Calculated properties

## one chlorine atom introduced into the amorphous Ru72B28 structure, mean over cells, without zero-point energy
DFT (r2SCAN) results
remark: not checked against measurements; a most stable site has a host atom moved to another place, and a lower one may have been missed; one hop may have a higher saddle; leaves out a cell with no converged saddle; for H in metallic glasses such barriers are mostly above the measured ones; a learned potential made the glass
activation energy of diffusion: 2.65 eV

## one oxygen atom introduced into the amorphous Ti42Si8N50 structure, in one cell, at the highest saddle of the easiest endless path, with nearby atoms Si 1.72, Ti 2.15, Ti 2.19, Ti 2.71 Å away, without zero-point energy
PBEsol on rescaled r2SCAN geometries results
remark: not checked against measurements; the glass itself settled at a site, which makes this unsure; a saddle's energy may be too low, if the glass itself settled; a most stable site has a host atom moved to another place, and a lower one may have been missed; for H in metallic glasses such barriers are mostly above the measured ones; a learned potential made the glass
activation energy of diffusion: 3.22 eV

## one carbon atom introduced into the amorphous Ti42C17N41 structure, mean over cells, without zero-point energy
PBEsol on rescaled r2SCAN geometries results
remark: not checked against measurements; the glass itself settled at a site, which makes this unsure; a most stable site has a host atom moved to another place, and a lower one may have been missed; an unconverged hop may be higher; the glass itself settled at a saddle, which makes this unsure; one hop may have a higher saddle; exchange with the host's own atoms wasn't searched, and may be easier; for H in metallic glasses such barriers are mostly above the measured ones; a learned potential made the glass
activation energy of diffusion: 2.90 eV

## one carbon atom introduced into the amorphous Ru72B28 structure, in one cell, at the highest saddle of the easiest endless path, with nearby atoms Ru 1.87, Ru 1.91, Ru 1.96, Ru 2.22 Å away, without zero-point energy
PBEsol on rescaled r2SCAN geometries results
remark: not checked against measurements; a most stable site has a host atom moved to another place, and a lower one may have been missed; for H in metallic glasses such barriers are mostly above the measured ones; a learned potential made the glass
activation energy of diffusion: 1.53 eV